r2SCAN predicts that Li2GdDyF8 [I-4] has an energy separation between the spin-up and spin-down valence-band maxima of 0.37 eV.

r2SCAN gives Rb₆CuF₁₂ [R-3, rhombohedral] an energy separation between the spin-up and spin-down valence-band maxima of 0.53 eV.

r2SCAN predicts that NaYbF₄ [P1, triclinic] has an energy separation between the spin-up and spin-down valence-band maxima of 0.98 eV.

r2SCAN gives Ba₂InF₈ [C2/m, monoclinic] an energy separation between the spin-up and spin-down valence-band maxima of 0.01 eV.

r2SCAN predicts that KSr2F6 [Immm] has an energy separation between the spin-up and spin-down valence-band maxima of 0.00 eV.

r2SCAN gives Li₄CaCu₃F₁₂ [Im-3, cubic] an energy separation between the spin-up and spin-down valence-band maxima of 0.21 eV.

r2SCAN gives K₂NaThF₈ [Pmmm, orthorhombic] an energy separation between the spin-up and spin-down valence-band maxima of 0.11 eV.

r2SCAN predicts that KGd(SO₄)₂·H₂O [P2₁/c, monoclinic] has an energy separation between the spin-up and spin-down valence-band maxima of 0.01 eV.

r2SCAN predicts that scheelite-type LiYbF₄ has an energy separation between the spin-up and spin-down valence-band maxima of 1.02 eV.

r2SCAN predicts that RbO2 [Immm] has an energy separation between the spin-up and spin-down valence-band maxima of 0.59 eV.

r2SCAN predicts that Li2GdHoF8 [I-4] has an energy separation between the spin-up and spin-down valence-band maxima of 0.37 eV.

r2SCAN predicts that NaBa4F10 [C2/m] has an energy separation between the spin-up and spin-down valence-band maxima of 0.00 eV.

r2SCAN+U predicts that Li₂CdFeF₆ [P1, triclinic] has an energy separation between the spin-up and spin-down valence-band maxima of 1.84 eV.

r2SCAN gives Na₂Ca₂F₇ [P-4m2, tetragonal] an energy separation between the spin-up and spin-down valence-band maxima of 0.02 eV.